alpha-aluminum(III) oxide, diffusion of oxygen-site nitrogen via oxygen vacancies, path: the lowest for long-range travel, charge +1
functional: r2SCAN
remark: a rival form or path lies close; not checked against measurements
lowest principal value of the migration dipole tensor, P_saddle − ⟨P_ground⟩ with the ground state averaged over its orientations (positive when it dilates the lattice): 0.9 eV
intermediate principal value of the saddle-point elastic dipole tensor relative to the orientation-averaged ground state (positive = expansive): 11.4 eV
largest principal value of the saddle-point elastic dipole tensor relative to the orientationally averaged ground-state dipole tensor (positive for lattice expansion): 17.5 eV

gallium monophosphide, diffusion of gallium-site silicon via gallium vacancies, path: the lowest for long-range travel, charge -2
functional: HSE06
remark: not checked against measurements
lowest principal value of the migration dipole tensor, P_saddle − ⟨P_ground⟩ with the ground state averaged over its orientations (positive when it dilates the lattice): -5.1 eV
intermediate principal value of the saddle-point elastic dipole tensor relative to the orientation-averaged ground state (positive = expansive): -3.6 eV
largest principal value of the saddle-point elastic dipole tensor relative to the orientationally averaged ground-state dipole tensor (positive for lattice expansion): 5.3 eV